{"formula": "Y6CrTe2", "sg": "P-62m, #189", "case": "(10-10) facet", "xc": "DFT-r2SCAN", "surface formation energy [J m⁻²]": 0.7}
{"formula": "Bi2Cd5O8", "sg": "I4/mmm, #139", "case": "(101) facet", "xc": "DFT-r2SCAN", "surface formation energy [J m⁻²]": 0.8}
{"formula": "NiPd3S", "sg": "R-3c, #167", "case": "(11-20) facet, no spin", "xc": "DFT-r2SCAN", "remark": "perhaps lowered by a distortion", "surface formation energy [J m⁻²]": 1.2}
{"formula": "Be5B12", "sg": "R3m, #160", "case": "(21-31) facet", "xc": "DFT-r2SCAN", "surface formation energy [J m⁻²]": 1.9}
{"formula": "InAl4N5", "sg": "P2_1, #4", "case": "(101) facet", "xc": "DFT-r2SCAN", "surface formation energy [J m⁻²]": 2.2}
{"formula": "KV3Te3", "sg": "P-1, #2", "case": "(010) facet", "xc": "r²SCAN+rVV10", "surface formation energy [J m⁻²]": 0.3}
{"formula": "Li3GeS2", "sg": "P2/m, #10", "case": "(100) facet", "xc": "DFT-r2SCAN", "surface formation energy [J m⁻²]": 0.5}
{"formula": "CoBr2", "sg": "Pna2_1, #33", "case": "(011) facet", "xc": "DFT-r2SCAN", "remark": "may be polar", "surface formation energy [J m⁻²]": 0.3}